Calculations on monoclinic NbTaLu2O8 (P2) with WC (remark: doubtful: it includes the strain energy of another functional's geometry) yield an E_mix (ref. LuTaO4 and LuNbO4, both P2/c) of 0.181 meV/atom.